Within LAK ΔSCF on r2SCAN geometries, an O atom (neighbours In at 2.14 Å (which has 5 O), In at 2.18 Å (6 O), In at 2.18 Å (6 O), In at 2.37 Å (6 O); 3.35 Å from the defect) at an O vacancy (charge +2; the missing O was bonded to 2 In and 1 Zn; nearest metals Zn at 2.1 Å, In at 2.5 Å, In at 2.5 Å, Zn at 2.6 Å and In at 3.4 Å) in a-InZnO (In:Zn = 5:1) (remark: not checked against measurements; a learned potential made the glass; without the cell's charged background, about 0.2 eV higher per unit of positive charge) is found to have an O 1s core-level shift (CLS) from the mean O binding energy in the pristine film of -0.16 eV. An O atom (neighbours Ga at 1.85 Å (which has 4 O), Ga at 1.87 Å (4 O), Ga at 1.97 Å (5 O)) (the higher in initial-state shift of 2 such) in a-GaZnO (Ga:Zn = 2:1) (defect-free, melt-quenched sample 3) was studied in r2SCAN ΔSCF (remark: not checked against measurements; a learned potential made the glass), where its O 1s core-level shift (CLS) from the mean O binding energy in the pristine film equals 0.72 eV. Within r2SCAN ΔSCF, an O atom (neighbours Ga at 1.82 Å (which has 4 O), Ga at 1.90 Å (3 O), Zn at 1.97 Å (4 O); 2.62 Å from the defect) at an O vacancy holding one H (charge +1; as H on metal; the missing O was bonded to 1 Ga and 2 Zn; nearest metals Zn at 1.8 Å, Ga at 1.8 Å, Ga at 2.8 Å, Zn at 2.9 Å and Zn at 3.4 Å) in amorphous In-Ga-Zn oxide (In:Ga:Zn = 1:3:6) (remark: not checked against measurements; a learned potential made the glass; without the cell's charged background, about 0.2 eV higher per unit of positive charge) is found to have an O 1s core-level shift (CLS) from the mean O binding energy in the pristine film of -0.07 eV. An O atom (bonded to 1 Al at 1.91 Å, 1 Zn at 2.05 Å and 2 In at 2.17 to 2.28 Å; 2.5 Å from the defect's centre; 0.5 Å into the amorphous InGaZn4O7 from the interface) at interstitial O (charge -2; 0.6 Å into the amorphous Al2O3 from the interface) in a stack of non-crystalline Al2O3 layer over a non-crystalline InGaZn4O7 underlayer was studied in r2SCAN ΔSCF on HSE06 geometries (remark: atoms' shifts narrowly missed their lab check; one small model of the interface; includes a wider rearrangement of the stack), where its O 1s CLS vs. the same atom with the defect absent equals -0.61 eV. An O atom (neighbours Ga at 1.80 Å (which has 4 O), Ga at 1.97 Å (5 O), Zn at 2.03 Å (4 O), Zn at 2.49 Å (5 O); 2.17 Å from the defect) at an O vacancy (charge +2; the missing O was bonded to 2 Ga and 2 Zn; nearest metals Ga at 2.1 Å, Zn at 2.2 Å, Zn at 2.5 Å, Ga at 2.6 Å and Ga at 3.4 Å) in amorphous mixed oxide of indium, gallium and zinc in the atomic proportions 1:2:1 was studied in LAK ΔSCF on r2SCAN geometries (remark: not checked against measurements; a learned potential made the glass; without the cell's charged background, about 0.2 eV higher per unit of positive charge), where its O 1s core-level shift (CLS) from the mean O binding energy in the pristine film equals 0.43 eV. Within HSE06 ΔSCF on r2SCAN geometries, an O atom (of a hydroxyl; neighbours Zn at 2.07 Å (which has 3 O), In at 2.24 Å (6 O), Zn at 2.25 Å (5 O); H at 0.966 Å; 0.97 Å from the defect) at interstitial H (charge -1; as a hydroxyl; nearest metals Zn at 2.6 Å, Zn at 2.7 Å, In at 2.7 Å, Ga at 3.0 Å and Zn at 3.2 Å) in amorphous mixed oxide of indium, gallium and zinc in the atomic proportions 2:1:2 (remark: a learned potential made the glass; it may ionize in a larger cell; metals trap two of the electrons, and in HSE06 such forms are almost never as stable as charge +1; includes a lasting rearrangement of the glass; without the cell's charged background, about 0.2 eV higher per unit of positive charge) is found to have an O 1s core-level shift (CLS) from the mean O binding energy in the pristine film of 1.30 eV. An O atom (of a hydroxyl; neighbours Ga at 1.85 Å (which has 4 O), Zn at 2.20 Å (4 O), In at 2.22 Å (5 O); H at 1.015 Å; 1.01 Å from the defect) at interstitial H (charge +1; as a hydroxyl; nearest metals Ga at 2.5 Å, In at 2.7 Å, Zn at 2.7 Å, Zn at 2.7 Å and Zn at 2.9 Å) in amorphous mixed oxide of indium, gallium and zinc in the atomic proportions 1:1:2 was studied in LAK ΔSCF on r2SCAN geometries (remark: a learned potential made the glass; without the cell's charged background, about 0.2 eV higher per unit of positive charge), where its O 1s core-level shift (CLS) from the mean O binding energy in the pristine film equals 1.58 eV. Within HSE06 ΔSCF, an O atom (bonded to 3 Zr at 1.97 to 2.17 Å; 3.3 Å from the defect's centre; 1.5 Å into the amorphous ZrO2 from the interface) at an O vacancy (charge 0; 2.8 Å into the amorphous ZrO2 from the interface) in a stack of non-crystalline ZrO2 layer over a non-crystalline SiO2 underlayer (remark: atoms' shifts narrowly missed their lab check; one small model of the interface; includes a wider rearrangement of the stack; atoms move off their sites) is found to have an O 1s CLS vs. the same atom with the defect absent of 0.53 eV.